Simulation summary

Ga3AlPAs3 (space group Pmm2), -1.5% uniaxial strain along [100] by r2SCANh => theoretical energy gap 1.84 eV
Cd2 S1 Se1 (space group P3m1) by LDA => theoretical energy gap 0.49 eV